Calculated properties

Task: estimate the PBEsol on r²SCAN+rVV10 geometries result for two Mg atoms substituting for Zn, paired, at the 180° domain wall on (213̄0) in wurtzite ZnO (IDB*, kink density 1 per 2.5 cells, wall displacement via kink migration, defect charge state q = 0, located at (0.333, 0.667, 0) and (-0.667, -0.333, 0) in the non-polar reference (parent) cell, wall coverage one per 89 Å²) (remark: not checked against measurements).
Answer: defect–wall interaction energy, with attraction counted as positive 0.027 eV and magnitude of the energy change of the defect from one domain to the other 0.001 eV

Q: What does LDA on r²SCAN+rVV10 geometries give for substitutional Y on the Ga site at the 180° domain wall lying in the (112̄0) plane of wurtzite GaN (armchair polarity inversion boundary, 0 charge state, one defect for every 114 Å² of boundary) (remark: not checked against measurements)?
A: The defect–wall interaction energy, with attraction counted as positive is 0.144 eV and the magnitude of the energy change of the defect from one domain to the other is 0.000 eV.

Task: estimate the HSE06 on r²SCAN+rVV10 geometries result for V_O at the 180° (100) DW in polar o-phase HfO₂ (Pca2_1) (wall without tetragonal-mode reversal or polar-layer shift, one q = +1 defect per 51 Å² of wall, located at (0.25, 0.75, 0.25) in the non-polar parent cell, 3-fold O site) (remark: not checked against measurements; the wall slides freely from some places; the fixed cell favours places midway through a step; uncorrected for its images' field, which can attract the wall).
Answer: defect–wall interaction energy, with attraction counted as positive 0.202 eV

Q: What does r²SCAN+rVV10 give for an interstitial O at the 180° domain wall on (100) in polar orthorhombic (Pca21) Hf0.5Zr0.5O2 (with the tetragonal pattern reversed and the polar layers in register, cations ordered in planes that alternate along c, charge -2, defect at (0, 0, 0.5) of the non-polar parent's cell, one defect per 51 Å² of wall) (remark: not checked against measurements; the extra O can hold its layer partly reversed; the wall slides freely from some places; uncorrected for its images' field, which can attract the wall)?
A: The defect–wall interaction energy, with attraction counted as positive is 0.367 eV.

Q: What does LDA on r²SCAN+rVV10 geometries give for substitutional Na on the Zn site at the 180° domain wall lying in the (213̄0) plane of wurtzite ZnO (stepped IDB* (a kink each 2½ cells), propagating through movement of those kinks, net defect charge -1, one defect in each 89 Å² of wall) (remark: not checked against measurements; uncorrected for its images' field, which can attract the wall)?
A: The defect–wall interaction energy, with attraction counted as positive is 0.094 eV and the magnitude of the energy change of the defect from one domain to the other is 0.000 eV.

Q: What does LDA on r²SCAN+rVV10 geometries give for Li in place of Al at the 180° domain wall on (10-10) in wurtzite AlN (the zigzag inversion boundary IDB*, charge -2, one defect per 185 Å² of wall) (remark: not checked against measurements; uncorrected for its images' field, which can attract the wall)?
A: The defect–wall interaction energy, with attraction counted as positive is 0.270 eV and the magnitude of the energy change of the defect from one domain to the other is 0.000 eV.

Q: What does LDA on r²SCAN+rVV10 geometries give for substitutional Ti on the Al site at the 180° domain wall lying in the (101̄0) plane of wurtzite AlN (zigzag inversion domain wall IDB*, defect charge +1, one defect in every 185 Å² of wall plane) (remark: not checked against measurements; uncorrected for its images' field, which can attract the wall)?
A: The defect–wall interaction energy, with attraction counted as positive is 0.070 eV and the magnitude of the energy change of the defect from one domain to the other is 0.000 eV.

Task: estimate the r²SCAN on r²SCAN+rVV10 geometries result for Si-doped 180° (010) domain wall (Si on the Hf site) in the polar orthorhombic Pca2_1 phase of HfO₂ (tetragonal pattern retained, polar layers in registry, +1% biaxial strain perpendicular to the polar axis, charge state 0, defect at fractional (0, 0, 0) of the non-polar parent, 53 Å² of wall area per defect) (remark: not checked against measurements; the wall slides freely from some places; the wall is held partway through a step, so it depends on the defects' spacing).
Answer: defect–wall interaction energy, with attraction counted as positive 0.880 eV